{"compound": "gas-phase protonolysis Sc(N(CH₃)₂)3 + HI → Sc(N(CH₃)₂)2I + HN(CH₃)₂", "method": "r2SCAN-D4//ωB97X-D3(BJ)", "remark": "the same calculation in ωB97M-V missed its lab check on transition metals' reaction enthalpies", "molar reaction enthalpy Δ_rH at T = 298 K [kJ/mol]": -123.1}
{"compound": "Mo", "space_group": "Im3̄m", "system": "ordered alloy with lanthanum at a site fraction x = 1/16 on the molybdenum sublattice, uncharged Mo₁₅La ordered cell, symmetry Pm-3m, pulled along [100] under uniaxial stress", "method": "r2SCAN", "length of the most stretched Mo–Mo bond at 0% tensile strain [Å]": 3.232, "length of the most stretched Mo–Mo bond at 1% tensile strain [Å]": 3.268, "length of the most stretched Mo–Mo bond at 2.5% tensile strain [Å]": 3.324, "length of the most stretched Mo–Mo bond at 5% tensile strain [Å]": 3.422, "length of the most stretched Mo–Mo bond at 7.5% tensile strain [Å]": 3.532, "length of the most stretched Mo–Mo bond at 8.8% tensile strain [Å]": 3.597}
{"compound": "HfSiO₄", "space_group": "I4₁/amd", "system": "V_Hf-F_O associate, 0 charge state, S = 1/2, symmetry close to C1", "method": "r2SCAN on HSE06 geometries", "remark": "this charge is never the stable one", "total net spin on fluorine atoms [electrons]": 0.00, "total net spin on hafnium atoms [electrons]": -0.01, "total net spin on oxygen atoms [electrons]": 1.02, "total net spin on silicon atoms [electrons]": -0.01}
{"compound": "wurtzite BeO containing 41.7 at.% zinc relative to total cations", "system": "σ = 0, single SQS configuration, Be₂₈Zn₂₀O₄₈", "method": "PBEsol", "remark": "the same calculation in HSE06 missed its lab check", "calculated band gap (counting any defect levels) [eV]": 2.9}